Simulation summary

Calculations on Si2O3Cl2 [R-3, #148] (temperature: 300, carriers: electrons, doping: 19) with r2SCAN meta-GGA yield an n-type power factor anisotropy at room temperature (AMSET, best-axis peak over worst-axis value at the same doping) of 1.2, a peak n-type ZT at room temperature with an assumed lattice thermal conductivity of 0.08, an electron deformation potential of 0.8 eV and an ion-clamped dielectric constant passed to AMSET of 2.3.